{"formula": "one adsorbed Al atom on an Cu(110) substrate", "xc": "transition-state theory on PBEsol with r2SCAN+rVV10's prefactor", "remark": "the same calculation in r2SCAN+rVV10 missed its lab check on barriers", "single-path hopping rate in the second most favourable direction at 25 °C [s⁻¹]": 3.4e-07, "single-path hopping rate in the second most favourable direction at 100 °C [s⁻¹]": 0.0025, "single-path hopping rate in the second most favourable direction at 250 °C [s⁻¹]": 65, "single-path hopping rate in the second most favourable direction at 400 °C [s⁻¹]": 18000}
{"formula": "a single O adatom on Ir(110)", "xc": "transition-state theory on RPBE with PBEsol's prefactor", "remark": "the same calculation in r2SCAN+rVV10 missed its lab check on barriers", "single-path hopping rate in the second most favourable direction at 25 °C [s⁻¹]": 4.3e-06, "single-path hopping rate in the second most favourable direction at 100 °C [s⁻¹]": 0.022, "single-path hopping rate in the second most favourable direction at 250 °C [s⁻¹]": 380, "single-path hopping rate in the second most favourable direction at 400 °C [s⁻¹]": 85000}
{"formula": "one adsorbed Al atom on an Ag(110) substrate", "xc": "transition-state theory on r2SCAN+rVV10", "remark": "this method missed its lab check on barriers", "single-path hopping rate in the second most favourable direction at 25 °C [s⁻¹]": 0.00029, "single-path hopping rate in the second most favourable direction at 100 °C [s⁻¹]": 0.51, "single-path hopping rate in the second most favourable direction at 250 °C [s⁻¹]": 2600, "single-path hopping rate in the second most favourable direction at 400 °C [s⁻¹]": 290000}
{"formula": "one adsorbed Ge atom on an Al(110) substrate", "xc": "transition-state theory on r2SCAN+rVV10", "remark": "this method missed its lab check on barriers; the search for paths was incomplete; a saddle lies slightly off the traced path", "single-path hopping rate in the second most favourable direction at 25 °C [s⁻¹]": 0.00060, "single-path hopping rate in the second most favourable direction at 100 °C [s⁻¹]": 0.77, "single-path hopping rate in the second most favourable direction at 250 °C [s⁻¹]": 2700, "single-path hopping rate in the second most favourable direction at 400 °C [s⁻¹]": 250000}
{"formula": "single Cl adatom on clean GaAs(110)", "xc": "transition-state theory on r2SCAN+rVV10", "remark": "this method missed its lab check on barriers", "single-path hopping rate in the second most favourable direction at 25 °C [s⁻¹]": 5.9e-08, "single-path hopping rate in the second most favourable direction at 100 °C [s⁻¹]": 0.00061, "single-path hopping rate in the second most favourable direction at 250 °C [s⁻¹]": 23, "single-path hopping rate in the second most favourable direction at 400 °C [s⁻¹]": 8100}
{"formula": "one In adatom on the clean monoclinic ZrO2(-111) surface", "xc": "transition-state theory on rev-vdW-DF2 with r2SCAN+rVV10's prefactor", "remark": "the same calculation in r2SCAN+rVV10 missed its lab check on barriers", "single-path hopping rate in the second most favourable direction at 25 °C [s⁻¹]": 1.2e+06, "single-path hopping rate in the second most favourable direction at 100 °C [s⁻¹]": 2.4e+07, "single-path hopping rate in the second most favourable direction at 250 °C [s⁻¹]": 7.5e+08, "single-path hopping rate in the second most favourable direction at 400 °C [s⁻¹]": 5e+09}
{"formula": "isolated Pd adatom on clean wurtzite ZnO(10-10)", "xc": "transition-state theory on rev-vdW-DF2 with r2SCAN+rVV10's prefactor", "remark": "the same calculation in r2SCAN+rVV10 missed its lab check on barriers", "single-path hopping rate in the second most favourable direction at 25 °C [s⁻¹]": 260, "single-path hopping rate in the second most favourable direction at 100 °C [s⁻¹]": 24000, "single-path hopping rate in the second most favourable direction at 250 °C [s⁻¹]": 4.2e+06, "single-path hopping rate in the second most favourable direction at 400 °C [s⁻¹]": 7.3e+07}
{"formula": "single Mn adatom on clean NiAl(110)", "xc": "transition-state theory on r2SCAN+rVV10", "remark": "this method missed its lab check on barriers", "single-path hopping rate in the second most favourable direction at 25 °C [s⁻¹]": 280, "single-path hopping rate in the second most favourable direction at 100 °C [s⁻¹]": 28000, "single-path hopping rate in the second most favourable direction at 250 °C [s⁻¹]": 5.5e+06, "single-path hopping rate in the second most favourable direction at 400 °C [s⁻¹]": 1e+08}
{"formula": "a single Na adatom on bare RuAl(110)", "xc": "transition-state theory on r2SCAN+rVV10 with rev-vdW-DF2's prefactor", "remark": "this method missed its lab check on barriers; the program warned about an electronic state; the slab's magnetism may be an artefact", "single-path hopping rate in the second most favourable direction at 25 °C [s⁻¹]": 1.2e+10, "single-path hopping rate in the second most favourable direction at 100 °C [s⁻¹]": 3.2e+10}
{"formula": "single Ni adatom on clean RuO2(110)", "xc": "transition-state theory on RPBE with rev-vdW-DF2's prefactor", "remark": "the same calculation in r2SCAN+rVV10 missed its lab check on barriers; the slab's magnetism may be an artefact", "single-path hopping rate in the second most favourable direction at 25 °C [s⁻¹]": 2.4e-09, "single-path hopping rate in the second most favourable direction at 100 °C [s⁻¹]": 6.1e-05, "single-path hopping rate in the second most favourable direction at 250 °C [s⁻¹]": 6.6, "single-path hopping rate in the second most favourable direction at 400 °C [s⁻¹]": 4100}
{"formula": "a single Co adatom on two layers of pseudomorphic Ag on Mo(110)", "xc": "transition-state theory on r2SCAN+rVV10", "remark": "not checked against measurements; a lower site may have been missed; a lower route may have been missed; the added element's arrangement is assumed", "single-path hopping rate in the second most favourable direction at 25 °C [s⁻¹]": 700000, "single-path hopping rate in the second most favourable direction at 100 °C [s⁻¹]": 1.5e+07, "single-path hopping rate in the second most favourable direction at 250 °C [s⁻¹]": 5.1e+08, "single-path hopping rate in the second most favourable direction at 400 °C [s⁻¹]": 3.6e+09}
{"formula": "a single Mg adatom on Ge(100)-(2×1), with one H on each dimer atom", "xc": "transition-state theory on rev-vdW-DF2 with r2SCAN+rVV10's prefactor", "remark": "the same calculation in r2SCAN+rVV10 missed its lab check on barriers; the prefactor is assumed, and may be tenfold off", "single-path hopping rate in the second most favourable direction at 25 °C [s⁻¹]": 2.5e+09, "single-path hopping rate in the second most favourable direction at 100 °C [s⁻¹]": 1.1e+10, "single-path hopping rate in the second most favourable direction at 250 °C [s⁻¹]": 5.9e+10, "single-path hopping rate in the second most favourable direction at 400 °C [s⁻¹]": 1.5e+11}
{"formula": "single Zr adatom on clean AlN(10-10)", "xc": "transition-state theory on r2SCAN+rVV10", "remark": "this method missed its lab check on barriers; assumes that the spin changes freely along the path", "single-path hopping rate in the second most favourable direction at 25 °C [s⁻¹]": 1.6e-34, "single-path hopping rate in the second most favourable direction at 100 °C [s⁻¹]": 4.5e-25, "single-path hopping rate in the second most favourable direction at 250 °C [s⁻¹]": 2.7e-14, "single-path hopping rate in the second most favourable direction at 400 °C [s⁻¹]": 2.5e-08}